Simulation summary

interstitial H near the interface of SiO2 on relaxed Si0.25Ge0.75(001), 1.2 Å into the amorphous SiO2 from interface 2, bonded to 1 Ge at charge +1, bonded to 1 Si at charge -1; TASK (remark: one site in one model; shallow levels aren't counted; its rebonding leaves an atom further out short of a bond; its depth differs with its charge); equilibrium trap charge state with the Fermi level at E<sub>v</sub> of Si<sub>0.25</sub>Ge<sub>0.75</sub> 0.00 e; stable charge state for the Fermi level at the Si<sub>0.25</sub>Ge<sub>0.75</sub> conduction band minimum -1 e